We ran r²SCAN+rVV10 on monolayer MoTe2 stacked on monolayer ZnPS3 and found that its interface dipole energy is 0.065 eV.

When Ti2FeAs (P21/m, monoclinic) is calculated with r²SCAN+SOC, the orbital moment μ_L of Fe with magnetisation parallel to [2 0 −3] is 0.047 μ_B and the μ_orb of Fe (spins ∥ b) is 0.040 μ_B.

We ran r²SCAN+rVV10 on Sr6PdP (C2/m, monoclinic) and found that its V_zz at the P nucleus is -0.26 ×10²¹ V/m² and its electric field gradient asymmetry η at the phosphorus nucleus is 0.92.

When amorphous Sb11S73Se16 is calculated with r²SCAN with HSE06's shift, the computed Tauc bandgap E_g is 2.082 eV and the refractive index (1550 nm) is 2.284.

We ran r²SCAN+rVV10 on a trigonal GeO2(10-11)/B(11-20) junction and found that its separation work is 2.58 J/m^2 and its interface dipole potential is 0.25 eV.

When Au-197 Mossbauer data on YAuIn2 (P4/mmm, tetragonal) is calculated with r2SCAN, the QS(Au) is 0.33 mm/s, the V_zz at the Au nucleus is 3.10 ×10²¹ V/m² and the electric field gradient asymmetry η at the gold nucleus is 0.00.

We ran r2SCAN on Ti8PtSn2 (C2/m, monoclinic) and found that its V_zz at the Pt nucleus is 34.4 ×10²¹ V/m² and its electric field gradient asymmetry η at the platinum nucleus is 0.04.

When HgPtO2 (R-3m) is calculated with r2SCAN, the V_zz at the Hg nucleus is 15.8 ×10²¹ V/m², the electric field gradient asymmetry η at the mercury nucleus is 0.00, the modulus of the mercury nuclear quadrupole coupling e²Qq/h is 148 MHz and the highest pure quadrupole resonance frequency of mercury is 74.0 MHz.

We ran r²SCAN+SOC on Sc2CoGaC (P4/mmm, tetragonal) and found that its MAE per unit volume is 0.33 MJ/m³ and its MAE is 0.15 meV per magnetic atom.

We ran HSE06+SOC on Ca2CdP2 (Cmc21, orthorhombic) and found that its σ/τ (undoped, 900 K) is 2.6e-05 ×10¹⁸ per Ω m s.

We ran r2SCAN on Y3Rh2Ir7 (R-3m, rhombohedral) and found that its V_zz at the Rh nucleus is -2.20 ×10²¹ V/m².

When a Pd2Si(10-10)/K2O(110) junction is calculated with r²SCAN+rVV10, the minimum interfacial distance is 1.63 Å and the interface dipole potential is 2.67 eV.

We ran r2SCAN on Y2CrMnSi2C (Cm) and found that its magnetic Curie temperature is 741 K, its mean-field transition temperature T_MF is 968 K, its paramagnetic Curie–Weiss temperature is -441 K and its energy width of the spin-wave spectrum is 307 meV.

When a-FeHfB (atomic ratio Fe:Hf:B = 57:13:30) is calculated with r2SCAN (remark: a learned potential made the glass; the density missed its lab check), the mean coordination by solid-angle shells is 11.670 and the mean bond length by solid-angle shells is 2.489 Å.

When double perovskite barium gadolinium niobate (I4/m, tetragonal) is calculated with r²SCAN+SOC, the MAE per unit volume is -0.016 MJ/m³ and the MAE is -0.015 meV per magnetic atom.

We ran HSE06+SOC on p-type carriers in rubidium hexachloroplumbate(IV) (Rb2PbCl6) (Fm-3m, cubic) and found that its S (300 K, doping 1e+18 cm⁻³) is 733 μV K⁻¹, its S (300 K, doping 1e+19 cm⁻³) is 535 μV K⁻¹, its S (300 K, doping 1e+20 cm⁻³) is 340 μV K⁻¹ and its S (300 K, doping 1e+21 cm⁻³) is 163 μV K⁻¹.

We ran r2SCAN on ScAuAl2 (Cmcm, orthorhombic) and found that its modulus of the gold nuclear quadrupole coupling e²Qq/h is 180 MHz and its highest pure quadrupole resonance frequency of gold is 90.9 MHz.

When Pu2N2F7 (Cmmm, orthorhombic) is calculated with r²SCAN+rVV10, the magnetization M is 0.82 Bohr magnetons per atom.

We ran HSE06 on a substitutional bromine impurity at the sulfur site in TlGeS2 (Pnma, orthorhombic) (4c lattice site at (0.01, 0.25, 0.92) in reduced coordinates) and found that its (+1/-1) thermodynamic transition level above the valence band edge is 1.35 eV and its (+1/-1) thermodynamic transition level below the conduction band edge is 0.76 eV.

When CsRbAu2 (Amm2, orthorhombic) is calculated with r²SCAN shifted to the HSE06 gap, the computed absorption onset energy minus bandgap is 0.10 eV and the optical absorption edge at 10 μm⁻¹ (direct transitions only) is 1.43 eV.

When KN3(001) covered by PbS(100) is calculated with r²SCAN+rVV10 with HSE06 band edges (remark: this method missed its lab check), the CBM of PbS relative to KN3 is -2.66 eV.

When LaIrP (P213, cubic) is calculated with r2SCAN, the modulus of the iridium nuclear quadrupole coupling e²Qq/h is 634 MHz and the highest pure quadrupole resonance frequency of iridium is 317 MHz.

We ran HSE06+SOC on electrons in W2MoS6 (P3m1) and found that its (PF/τ)_max (300 K) is 11 ×10¹⁰ W/(m K² s), its (PF/τ)_max (600 K) is 30 ×10¹⁰ W/(m K² s) and its (PF/τ)_max (900 K) is 51 ×10¹⁰ W/(m K² s).

When K3YIr2O9 (P63/mmc, hexagonal) is calculated with r²SCAN+SOC, the local orbital moment on Ir for spin quantisation along the c axis is -0.022 μ_B and the m_L(Ir) with spins along the a direction is -0.019 μ_B.